| Compound | Symmetry | Functional | Result |
|---|---|---|---|
| HgIn₄As₄Se | R3m, rhombohedral | HSE06+D3 | theoretical minimum direct band gap 0.44 eV; theoretical band gap in the presence of spin-orbit coupling 0.30 eV; theoretical density 6.27 g/cm3; decomposition energy (negative if stable) 8 meV/atom |
| TlCu₃S₂ | C2/m, monoclinic | HSE06 hybrid DFT | theoretical minimum direct band gap 1.36 eV; theoretical band gap in the presence of spin-orbit coupling 1.03 eV |
| YMoN₂ | P1̄, triclinic | HSE06 hybrid DFT | theoretical minimum direct band gap 1.17 eV |
| BiTa₃O₉ | P2₁/m, monoclinic | HSE06 hybrid DFT | theoretical minimum direct band gap 4.29 eV |